MgZn4Se5 (I-4, #82), neutral Va_Se center (next to 1 Mg and 3 Zn), supercell size: 30 atoms, reference: pure elements by r2SCAN+D3(BJ) -> formation enthalpy 3.98 eV
Ti6TaIn5 (Cmmm), (010) surface, 13.1 Å film by GGA-PBEsol -> surface energy γ 1.40 J m⁻²